Calculated properties

Calculations on Sc2Pt2Al3Ge in Cm with r²SCAN yield an electrons per atom (filled shells, Sc 3d) of 1.8, a band centre from the Fermi level (filled shells, Sc 3d) of -2.29 eV, an electrons per atom (filled shells, Pt 5d) of 9.0, a band centre from the Fermi level (filled shells, Pt 5d) of -4.46 eV, an electrons per atom (filled shells, Al 3p) of 2.3 and a band centre from the Fermi level (filled shells, Al 3p) of -3.68 eV.
With r²SCAN, we obtain for Zr$_5$Si$_2$Bi in I4/mcm an electrons per atom (filled shells, Bi 6p) of 3.6 and a band centre from the Fermi level (filled shells, Bi 6p) of -3.35 eV.
Calculations on ScSrTlBr$_6$ in P$\bar{3}$1c with r2SCAN+rVV10 yield an electrons per atom (filled shells, Tl 6s) of 2.0, a band centre from the valence band top (filled shells, Tl 6s) of -3.39 eV, an electrons per atom (filled shells, Tl 6p) of 0.8, an electrons per atom (filled shells, Sc 3d) of 1.5, an electrons per atom (filled shells, Br 4p) of 5.5 and a band centre from the valence band top (filled shells, Br 4p) of -1.86 eV.
With r²SCAN, we obtain for CuRh$_4$Nb$_3$ in Pmma an electrons per atom (filled shells, Nb 4d) of 4.1, a band centre from the Fermi level (filled shells, Nb 4d) of -2.73 eV, an electrons per atom (filled shells, Rh 4d) of 8.3, a band centre from the Fermi level (filled shells, Rh 4d) of -2.97 eV, an electrons per atom (filled shells, Cu 3d) of 9.7 and a band centre from the Fermi level (filled shells, Cu 3d) of -3.00 eV.
Calculations on WCaF$_5$ in P2$_1$/c with r2SCAN+U yield an electrons per atom (filled shells, W 5d) of 3.8, a band centre from the valence band top (filled shells, W 5d) of -2.66 eV, an electrons per atom (filled shells, F 2p) of 5.7 and a band centre from the valence band top (filled shells, F 2p) of -5.24 eV.
With r²SCAN, we obtain for ZnRa$_2$TeO$_6$ in Fm$\bar{3}$m an electrons per atom (filled shells, Zn 3d) of 10, a band centre from the valence band top (filled shells, Zn 3d) of -4.91 eV, an electrons per atom (filled shells, Te 5s) of 0.7, a band centre from the valence band top (filled shells, Te 5s) of -9.30 eV, an electrons per atom (filled shells, Te 5p) of 1.3 and a band centre from the valence band top (filled shells, Te 5p) of -4.98 eV.
Calculations on Ga$_2$MoTa$_3$C$_2$ in P3m1 with r²SCAN yield an electrons per atom (filled shells, Ga 4p) of 2.2, a band centre from the Fermi level (filled shells, Ga 4p) of -3.58 eV, an electrons per atom (filled shells, C 2p) of 3.2 and a band centre from the Fermi level (filled shells, C 2p) of -5.53 eV.
Calculations on Ba2CdTe2F2 in P-4m2 with r2SCAN+rVV10 yield an electrons per atom (filled shells, Te 5p) of 5.2, a band centre from the valence band top (filled shells, Te 5p) of -1.37 eV, an electrons per atom (filled shells, F 2p) of 5.7 and a band centre from the valence band top (filled shells, F 2p) of -4.98 eV.